the aqueous species AuCl<sub>4</sub>⁻ (square-planar geometry, singlet state) was studied in B3LYP-D4/C-PCM with no outer waters, where its bond length from Au to Cl equals 2.335 Å.